{"formula": "zinc-blende AlP", "sg": "F-43m", "case": "+1.6% biaxial strain in the (110) plane", "xc": "GLLB-SC", "remark": "doubtful", "electron effective mass [m_e]": 0.34}
{"formula": "orthorhombic ordered Hf0.5Ti0.5SiO4", "sg": "Pmmm", "case": "-4.5% biaxial strain in the (010) plane, other dimensions held", "xc": "DFT-PBEsol", "electron effective mass [m_e]": 0.70}
{"formula": "Zn3S2Se", "sg": "P3m1", "case": "at 1.5 GPa", "xc": "rSCAN", "electron effective mass [m_e]": 0.18}
{"formula": "CdAlGaS4", "sg": "I-4", "case": "-3% biaxial strain in the (110) plane", "xc": "mBJ", "electron effective mass [m_e]": 0.33}
{"formula": "InAlAsP", "sg": "Pmm2", "case": "-2% biaxial strain in the (001) plane", "xc": "DFT-PBEsol", "electron effective mass [m_e]": 0.30}
{"formula": "orthorhombic PbCl2", "case": "+3% biaxial strain in the (001) plane", "xc": "DFT-r2SCAN", "remark": "doubtful", "electron effective mass [m_e]": 1.08}
{"formula": "Ge8SSe4Te3", "sg": "Pm", "case": "+3% uniaxial strain along [010]", "xc": "DFT (LDA)", "remark": "doubtful", "electron effective mass [m_e]": 0.24}
{"formula": "monoclinic InBAl2As4", "sg": "Pm", "case": "-2.4% uniaxial strain along [100], other dimensions held", "xc": "rev-vdW-DF2", "remark": "doubtful", "electron effective mass [m_e]": 0.38}
{"formula": "trigonal ScLaO3", "sg": "P3m1", "xc": "DFT-r2SCAN", "electron effective mass [m_e]": 1.03}
{"formula": "anti-CdCl2-type Cs2O", "case": "at 2 GPa", "xc": "DFT-PBE", "electron effective mass [m_e]": 0.34}
{"formula": "orthorhombic Al2CdSe2Te2", "sg": "Ama2", "case": "C2 order with 50% unlike pairs", "xc": "PW91", "electron effective mass [m_e]": 0.21}
{"formula": "trigonal GeSi5", "sg": "P3m1", "case": "-2% uniaxial strain along [0001]", "xc": "GFN1-xTB (tight binding)", "electron effective mass [m_e]": 0.33}